* Mg₃Al₂O₆ (R3m): PET-MAD-S 1.6 (machine-learned potential) elastic constant C44 57.89 GPa, Poisson's ratio (Hill average) 0.338, longitudinal speed of sound in a polycrystal 8.653 km/s, transverse speed of sound in a polycrystal 4.285 km/s, elastic Debye temperature 655.0 K
* ZrIr2Zn (P4/mmm): PET-OMat-S (machine-learned potential) elastic constant C44 85.89 GPa, Poisson's ratio (Hill average) 0.322, longitudinal speed of sound in a polycrystal 4.641 km/s, transverse speed of sound in a polycrystal 2.378 km/s, elastic Debye temperature 315.8 K
* TlPF₆ (R3̄): PET-MAD-S 1.6 (machine-learned potential) elastic constant C44 3.59 GPa, Poisson's ratio (Hill average) 0.330, longitudinal speed of sound in a polycrystal 2.525 km/s, transverse speed of sound in a polycrystal 1.273 km/s, elastic Debye temperature 174.8 K
* Ca2VI6 (P-31m): PET-OMat-S+D3(BJ) (machine-learned potential) elastic constant C44 4.28 GPa, highest zone-centre vibration of the computed cell 212.7 cm⁻¹, Poisson's ratio (Hill average) 0.279
* Li₂BaSnO₄ (I4̄2m): MACE-MPA-0 (machine-learned potential) elastic constant C44 24.69 GPa, Poisson's ratio (Hill average) 0.308, longitudinal speed of sound in a polycrystal 4.715 km/s, transverse speed of sound in a polycrystal 2.485 km/s, elastic Debye temperature 339.1 K
* CuInGe₂O₆ (R3): SevenNet-0 (machine-learned potential) elastic constant C44 52.96 GPa, Poisson's ratio (Hill average) 0.307, longitudinal speed of sound in a polycrystal 5.912 km/s, transverse speed of sound in a polycrystal 3.118 km/s, elastic Debye temperature 470.5 K
* KCu2SbSe4 (I-42m): HSE06 elastic constant C44 9.47 GPa, Poisson's ratio (Hill average) 0.396, longitudinal speed of sound in a polycrystal 3.171 km/s, transverse speed of sound in a polycrystal 1.315 km/s, elastic Debye temperature 148.0 K
* ferroelectric LiTaO₃: PET-OMAD-S (machine-learned potential) elastic constant C44 96.69 GPa, highest zone-centre vibration of the computed cell 891.5 cm⁻¹, Poisson's ratio (Hill average) 0.217, longitudinal speed of sound in a polycrystal 5.752 km/s, transverse speed of sound in a polycrystal 3.459 km/s, elastic Debye temperature 520.3 K; vs lab value: C44 96.8 GPa (single crystal, 298 K, constant field), Poisson's ratio 0.207 (trigonal, 298 K, Hill average of measured adiabatic single-crystal elastic constants), longitudinal speed of sound 6.2 km/s (single crystal), transverse speed of sound 3.514 km/s (trigonal, 298 K, Hill average of measured adiabatic single-crystal elastic constants), Debye temperature 527.6 K (trigonal, 298 K, from elastic constants, Hill average of single-crystal elastic constants)